Within PBEsol, palladium in #225 is found to have a free-carrier plasma energy averaged over all directions of 7.088 eV and a ρ0λ averaged over transport directions of 4.268 10⁻¹⁶ Ω m². When it is measured, the plasma energy is 5.67 eV (from infrared Drude fit, optical). CoNi2Al3 in #164 was studied in PBE (remark: doubtful), where its free-carrier plasma energy averaged over all directions equals 5.448 eV and its unscreened plasma frequency along c equals 5.474 eV. Within PBEsol, platinum in #225 is found to have a free-carrier plasma energy averaged over all directions of 8.879 eV and a ρ0λ averaged over transport directions of 3.453 10⁻¹⁶ Ω m². Experiment gives Pt (Fm-3m) a plasma energy of 6.6 eV (300 K, infrared Drude fit). L10 PdPt was studied in PBE, where its free-carrier plasma energy averaged over all directions equals 7.369 eV, its intraband plasma frequency ωp (E ∥ ab) equals 7.510 eV, its unscreened plasma frequency along c equals 7.080 eV, its ρ0λ averaged over transport directions equals 4.267 10⁻¹⁶ Ω m², its basal-plane resistivity scaling figure of merit (ρ0λ) equals 4.159 10⁻¹⁶ Ω m² and its ρλ figure of merit for c-axis transport equals 4.501 10⁻¹⁶ Ω m². PtAu in #123 was studied in RPBE, where its free-carrier plasma energy averaged over all directions equals 6.526 eV, its intraband plasma frequency ωp (E ∥ ab) equals 6.774 eV, its unscreened plasma frequency along c equals 6.002 eV, its ρ0λ averaged over transport directions equals 8.354 10⁻¹⁶ Ω m², its basal-plane resistivity scaling figure of merit (ρ0λ) equals 7.533 10⁻¹⁶ Ω m² and its ρλ figure of merit for c-axis transport equals 10.69 10⁻¹⁶ Ω m². L10 PdAu in #123 was studied in PBE, where its free-carrier plasma energy averaged over all directions equals 6.186 eV, its intraband plasma frequency ωp (E ∥ ab) equals 6.364 eV, its unscreened plasma frequency along c equals 5.815 eV, its ρ0λ averaged over transport directions equals 9.769 10⁻¹⁶ Ω m², its basal-plane resistivity scaling figure of merit (ρ0λ) equals 8.739 10⁻¹⁶ Ω m² and its ρλ figure of merit for c-axis transport equals 12.78 10⁻¹⁶ Ω m². FeW3 in #225 was studied in PBEsol, where its free-carrier plasma energy averaged over all directions equals 3.544 eV, its ρ0λ averaged over transport directions equals 18.34 10⁻¹⁶ Ω m², its mixing energy relative to W and Fe in the Im-3m structure equals 165.0 meV per atom, its Poisson's ratio (Voigt–Reuss–Hill average) equals 0.319, its polycrystalline longitudinal sound velocity equals 5.085 km s⁻¹ and its aggregate shear-wave velocity VS equals 2.620 km s⁻¹. Within PBEsol, Sc2TiRu3 in P-3m1 is found to have a free-carrier plasma energy averaged over all directions of 6.323 eV, an intraband plasma frequency ωp (E ∥ ab) of 6.228 eV, an unscreened plasma frequency along c of 6.510 eV, a ρ0λ averaged over transport directions of 7.934 10⁻¹⁶ Ω m², a basal-plane resistivity scaling figure of merit (ρ0λ) of 8.158 10⁻¹⁶ Ω m² and a ρλ figure of merit for c-axis transport of 7.522 10⁻¹⁶ Ω m².